formula & symmetry & case & theory & remark & result & measured \\
\hline
Nb2N3 (100) & #62 & - & DFT (r2SCAN) & - & work function φ 5.40 eV & - \\
CuTiS2 & #160 & - & r²SCANh & - & formation energy per atom -1.16 eV/atom & - \\
La2BN3 & #14 & - & hybrid DFT (HSE06) & - & theoretical Eg (direct) 2.18 eV; theoretical fundamental gap including spin–orbit effects 2.17 eV & - \\
BaSr8CaBe4Ti2N12 & #129 & - & hybrid DFT (HSE06) & - & theoretical bandgap 1.52 eV & - \\
YHfN2 & #166 & - & DFT-PBEsol & - & mean atomic volume 12.6 Å³ per atom & - \\
Ru3Sn & #63 & - & DFT (LDA) & - & shear modulus 110 GPa; E-modulus 288 GPa & - \\
Mg15TiV4O20 & #11 & - & r²SCAN+U & the magnetic order is undecided & largest site-resolved magnetic moment 2.18 Bohr magnetons; FM stabilisation energy against the most favourable competing order -197 meV per magnetic atom & - \\
Mg2Cu & #140 & - & DFT (r2SCAN) & - & formation energy per atom -0.09 eV/atom & Mg2Cu (orthorhombic, Fddd): formation enthalpy -29.5 kJ/mol (298 K) \\
Sc3Mg2B4 & #164 & - & DFT (r2SCAN) & - & shear modulus 76 GPa; E-modulus 182 GPa & - \\
Ti4SiB7 & #47 & - & DFT (r2SCAN) & - & formation energy per atom -1.01 eV/atom & - \\
AgTiRuO6 (100) & #65 & - & DFT (r2SCAN) & - & surface energy γ 0.69 J m-2 & - \\
GdAg8Hg15ZnB7Se32 & #81 & - & DFT (r2SCAN) & the magnetic order is undecided & net spin moment 0.11 μ_B/atom & - \\
Al3SbTe3 & P-3m1 & - & r²SCAN+rVV10 & - & D_calc 4.24 g/cm^3; energy relative to the most stable decomposition products 68 meV per atom; cohesive energy 3.44 eV/atom & - \\
NaYB4C4 & #97 & - & hybrid DFT (HSE06) & - & theoretical bandgap 0.65 eV & - \\
Mg3GeTe & #166 & - & r²SCAN+rVV10 & - & mean atomic volume 25.9 Å³ per atom & - \\
CaMg2AsP & P3m1 & - & DFT (r2SCAN) & - & formation energy per atom -1.14 eV/atom & - \\
NaCa3La3Cd6As6Se5 & P3m1 & (01-18) surface & DFT (r2SCAN) & - & surface energy γ 0.48 J m-2 & - \\
LiNO3 (210) & #212 & - & r²SCAN+rVV10 & - & surface energy γ 0.25 J m-2 & - \\
MgIr3Ge2 (212) & #62 & - & DFT (r2SCAN) & - & work function φ 4.71 eV & - \\
Sr2CaWO6 & #14 & - & hybrid DFT (HSE06) & - & high-frequency relative permittivity 3.77; wavenumber of the lowest optical phonon at the Γ point 79 cm-1; maximum phonon frequency ω_max at Γ (with NAC) 832 cm-1 & - \\
Sc2SbAs & #129 & - & DFT (r2SCAN) & - & net spin moment 0.00 μ_B/atom & - \\
Co8Ir15Zn9 & P3m1 & (0001) surface & PET-MAD, on structures that it relaxed and DFT didn't & on the Ir3Zn side of (0001), next to Ir & activation energy for dissociative chemisorption of N2(g) (ML potential energies and geometries) 2.20 eV; dissociation barrier of adsorbed N2 (MLIP, on MLIP-relaxed structures) 2.46 eV; transition-state energy for N2 dissociation (MLIP energies and geometries) 2.20 eV & - \\
Sn2Nb2O7 & #15 & - & r²SCAN+rVV10 & - & D_calc 5.89 g/cm^3; energy relative to the most stable decomposition products 11 meV per atom; cohesive energy 6.09 eV/atom & - \\
SnTa4Nb4O21 & #13 & - & hybrid DFT (HSE06) & - & theoretical bandgap 2.77 eV & - \\